triclinic C13H16N2S (space group P-1) by r2SCAN+rVV10 → elastic constant (C45) -0.3 GPa, elastic constant (C46) 2.8 GPa, elastic constant (C56) -0.9 GPa